r²SCAN+D3(BJ) run on SnGeO4 in C2/m, (001) surface, 7.4 Å film finished: electron affinity = 5.5 eV
r²SCAN+SOC run on Sc4HfAl2 in R-3m finished: density of states within about 0.2 eV of the Fermi level = 0.957 states/eV per atom
DFT (r2SCAN) run on Co2AgCu (11-20) surface in R3m, 7.8 Å film finished: density of states within about 0.2 eV of the Fermi level = 0.573 states/eV per atom, spin polarisation near the Fermi level = -44.02 %, largest spin moment on one atom = 2.112 μB
DFT (r2SCAN) run on TiAlCl6 in R-3 finished: density of states within about 0.4 eV of the Fermi level = 0.341 states/eV per atom, spin polarisation near the Fermi level = 99.99 %, largest spin moment on one atom = 0.880 μB